First-principles data

[PBEsol on HSE06 geometries] wurtzite AlN (space group P63mc), Sc on Al's site next to Zr on Al's site, charge -1, spin 1, about Cs symmetry, nucleus: N with 2 Al at 1.80 Å, 1 Zr at 2.09 Å and 1 Sc at 2.12 Å, 2.09 Å from the atom with the most spin (remark: the sign means little, as η is near 1): ¹⁴N quadrupole coupling constant e²qQ/h = -0.60 MHz
[r2SCAN on HSE06 geometries] ordered Hf0.5Zr0.5O2 (space group Pc), nitrogen–tungsten defect pair (N_O–W_Hf), polar orthorhombic phase, Hf and Zr in alternate (001) planes, charge -1, spin 1, on the O site with 2 Hf and 2 Zr at a mean 2.19 Å, about C1 symmetry, nucleus: N with 1 W at 2.05 Å, 2 Zr at 2.09 to 2.18 Å and 1 Hf at 2.19 Å, part of the defect, 2.05 Å from the atom with the most spin: ¹⁴N quadrupole coupling constant e²qQ/h = 1.22 MHz, Voronoi atomic spin population ρ = 0.072 electrons
[r2SCAN on HSE06 geometries] β-Si3N4, rhodium in an interstitial position (Rh_i), charge -2, spin 1/2, about C3h symmetry, nucleus: N with 3 Si at 1.73 to 1.74 Å, 5.43 Å from the atom with the most spin, mean of 6 alike (remark: this charge is never the stable one): ¹⁴N quadrupole coupling constant e²qQ/h = -2.38 MHz, Voronoi atomic spin population ρ = 0.002 electrons
[r2SCAN on HSE06 geometries] hexagonal BN, nitrogen–vacancy defect pair (N_B–V_B), at the measured lattice, charge -2, spin 1/2, about C1 symmetry, nucleus: N with 1 N at 1.42 Å and 2 B at 1.46 to 1.52 Å, 1.42 Å from the atom with the most spin: ¹⁴N quadrupole coupling constant e²qQ/h = 5.29 MHz, Voronoi atomic spin population ρ = 0.027 electrons
[r2SCAN on HSE06 geometries] wurtzite GaN (space group P63mc), lithium–beryllium defect pair (Li_Ga–Be_i), charge +1, spin 1/2, about Cs symmetry, nucleus: N with 1 Li at 1.93 Å and 3 Ga at 1.95 to 2.03 Å, with the most spin: ¹⁴N quadrupole coupling constant e²qQ/h = 3.24 MHz, Voronoi atomic spin population ρ = 0.632 electrons